* BaFe2P2 (I4/mmm, #139): r2SCAN meta-GGA (ρλ)_max (worst transport axis) 104 ×10⁻¹⁶ Ω m²
* LaCo2Al (P6_3/mmc, #194): r2SCAN meta-GGA (ρλ)_max (worst transport axis) 20.6 ×10⁻¹⁶ Ω m², spin polarization of the current 27 %
* Ba5Au (Cm, #8): r2SCAN meta-GGA (ρλ)_max (worst transport axis) 256 ×10⁻¹⁶ Ω m², spin polarization of the current -14 %
* V5MoRh2 (Amm2, #38): r2SCAN meta-GGA (ρλ)_max (worst transport axis) 13.1 ×10⁻¹⁶ Ω m², spin polarization of the current -30 %
* Bi6NbO12 (R-3): r2SCAN meta-GGA (ρλ)_max (worst transport axis) 76.3 ×10⁻¹⁶ Ω m²
* Zn5Ga (P4/mmm): r2SCAN meta-GGA (ρλ)_max (worst transport axis) 8.47 ×10⁻¹⁶ Ω m²
* BaAl2 (Imma, #74): r2SCAN meta-GGA (ρλ)_max (worst transport axis) 142 ×10⁻¹⁶ Ω m²
* Ba3Zn4Al2 (C2/m, #12): r2SCAN meta-GGA (ρλ)_max (worst transport axis) 50.1 ×10⁻¹⁶ Ω m²
* Cu2PdSe3 (C2/m): r2SCAN meta-GGA (ρλ)_max (worst transport axis) 32.9 ×10⁻¹⁶ Ω m²
* CaGaTeO5 (C2/c, #15): r2SCAN meta-GGA (ρλ)_max (worst transport axis) 324 ×10⁻¹⁶ Ω m²
* Y3NiSi3 (Imm2, #44): r2SCAN meta-GGA (ρλ)_max (worst transport axis) 47.0 ×10⁻¹⁶ Ω m², spin polarization of the current 31 %
* Cu7Ag (Fmmm): r2SCAN meta-GGA (ρλ)_max (worst transport axis) 8.00 ×10⁻¹⁶ Ω m²
* BaCoGe (P4/nmm, #129): r²SCAN+rVV10 (ρλ)_max (worst transport axis) 88.5 ×10⁻¹⁶ Ω m²
* LaMn2Rh3 (P6/mmm, #191): r2SCAN meta-GGA (ρλ)_max (worst transport axis) 22.3 ×10⁻¹⁶ Ω m²
* Ti2RhPd (P4/mmm): r2SCAN meta-GGA (ρλ)_max (worst transport axis) 9.80 ×10⁻¹⁶ Ω m²
* ScMo5 (Cmmm, #65): r2SCAN meta-GGA (ρλ)_max (worst transport axis) 13.3 ×10⁻¹⁶ Ω m²
* Ba4Zn3Ga5 (P-6m2, #187): r2SCAN meta-GGA (ρλ)_max (worst transport axis) 444 ×10⁻¹⁶ Ω m², spin polarization of the current -3 %
* Pr3Tl5 (Cmcm, #63): r2SCAN meta-GGA (ρλ)_max (worst transport axis) 34.8 ×10⁻¹⁶ Ω m²
* Nb3SiS6 (P6_322, #182): r2SCAN meta-GGA (ρλ)_max (worst transport axis) 58.3 ×10⁻¹⁶ Ω m²
* Ti4Ni2Ga5 (P2/m, #10): r2SCAN meta-GGA (ρλ)_max (worst transport axis) 48.7 ×10⁻¹⁶ Ω m²
* SrCu5Zn7 (Imm2, #44): r2SCAN meta-GGA (ρλ)_max (worst transport axis) 13.7 ×10⁻¹⁶ Ω m²
* Pd8Sn2Sb (C2/m, #12): r2SCAN meta-GGA (ρλ)_max (worst transport axis) 16.3 ×10⁻¹⁶ Ω m²
* SrZn4 (I4/mmm, #139): r2SCAN meta-GGA (ρλ)_max (worst transport axis) 13.9 ×10⁻¹⁶ Ω m²
* Pd2Pt2Cu (R-3m, #166): r2SCAN meta-GGA (ρλ)_max (worst transport axis) 9.59 ×10⁻¹⁶ Ω m²